Calculated properties

HfO2 film on the Si(001) substrate, added B atom (bonded to 1 O at 1.33 Å and 2 Si at 2.04 to 2.05 Å; 1.1 Å into the Si from the interface) at a Si dangling bond (backed by two Si and one O) with B in place of the Si (charge 0; 1.1 Å into the Si from the interface) in a stack
functional: hybrid DFT (HSE06)
remark: one small model of the interface
q_IAO(B) in the ground state: 0.03 e